Computed values

| Compound | Symmetry | Case | Theory | Remark | Wavenumber of the lowest-lying optical phonon at the Brillouin zone centre (negative if imaginary) [cm^-1] |
|---|---|---|---|---|---|
| rhombohedral Sb2SSeTe | No. 160 | biaxially strained by -2.25% in the (0001) plane, cell otherwise fixed | PBE+D3(BJ) | - | 52.57 |
| Sb2Te3 | R-3m | +1% biaxial strain in the (0001) plane | PET-MAD-S 1.6+D3(BJ) (machine-learned potential) | - | 50.18 |
| hexagonal ReSSe | No. 186 | - | PBE+D3(BJ) | - | 24.86 |
| tetragonal ZrNbCN | No. 123 | uniaxially strained by -1.5% along [001], zero transverse strain | GGA-PBEsol | - | 207.6 |
| trigonal Cd2Ga2O5 | No. 164 | - | rev-vdW-DF2 | - | 37.27 |
| In2AlAsSb2 | P3m1 | +3% biaxial strain in the (0001) plane | LDA | - | 36.66 |
| monoclinic FeAl2B6 | No. 12 | - | MACE-MPA-0 (machine-learned potential) | - | -74.21 |
| rhombohedral MgZnSe2 | No. 166 | pressurized to 1.5 GPa | LDA | doubtful | 53.33 |